Simulation summary

Task: estimate the r2SCAN result for tetragonal ZrIn₅ (space group P4/mmm).
Answer: Fermi-level DOS projected onto Zr 4d orbitals (per eV per Zr atom) 0.94, Fermi-level DOS projected onto In 5s orbitals (per eV per In atom) 0.11 and Fermi-level DOS projected onto In 5p orbitals (per eV per In atom) 0.27

Task: estimate the r2SCAN result for cubic Ca₂Pt₂O₇ (space group Fd3̄m).
Answer: Fermi-level DOS projected onto Ca 3d orbitals (per eV per Ca atom) 0.076, Fermi-level DOS projected onto Pt 5d orbitals (per eV per Pt atom) 0.54 and Fermi-level DOS projected onto O 2p orbitals (per eV per O atom) 0.58

Q: What does r2SCAN give for La2AgIn (space group Fm-3m)?
A: The Fermi-level DOS projected onto La 5d orbitals (per eV per La atom) is 1.15, the Fermi-level DOS projected onto La 4f orbitals (per eV per La atom) is 0.074, the Fermi-level DOS projected onto Ag 4d orbitals (per eV per Ag atom) is 0.089, the Fermi-level DOS projected onto In 5s orbitals (per eV per In atom) is 0.025 and the Fermi-level DOS projected onto In 5p orbitals (per eV per In atom) is 0.58.

Q: What does r2SCAN give for monoclinic AgGa₄Al₅ (space group C2/m)?
A: The Fermi-level DOS projected onto Ag 4d orbitals (per eV per Ag atom) is 0.046, the Fermi-level DOS projected onto Ga 4s orbitals (per eV per Ga atom) is 0.096, the Fermi-level DOS projected onto Ga 4p orbitals (per eV per Ga atom) is 0.22 and the Fermi-level DOS projected onto Al 3p orbitals (per eV per Al atom) is 0.21.